DFT results

1. uncovered (110) face of tantalum, surface Ta atom (bonded to H and 10 Ta, and to N of the adsorbate; 0.1 Å above the adsorbate-free surface's top heavy atom) beside reacted SiMe2(NMe2)2 (split into C4H12NSi (on Ta), C2H5N (on Ta) and H (on Ta)), coverage 0.81 per nm²: PBEsol ΔSCF on r2SCAN+rVV10 geometries (remark: its lab check passed, but had no case like this; other products may be lower) Ta 4f7/2 binding energy (referenced to the Fermi level, calibrated to one measured line) 22.17 eV, tantalum 4f7/2 core-electron binding energy shift (ΔCEBE) from the same level in the substrate 0.61 eV
2. clean (100) facet of the cubic polymorph of TaN (distorted structure), surface Ta atom (bonded to 5 N, and to F of the adsorbate; 0.5 Å below the adsorbate-free surface's top heavy atom) beside adsorbed atomic F, coverage 0.65 per nm²: PBEsol ΔSCF on r2SCAN+rVV10 geometries (remark: its lab check passed, but had no case like this; the thin slab distorts; the surface is metastable, as it has a lower form; the slab is probably too thin, so it may be 0.4 eV off; its calibration, in a metal, may not carry over) Ta 4f7/2 binding energy (referenced to the Fermi level, calibrated to one measured line) 24.10 eV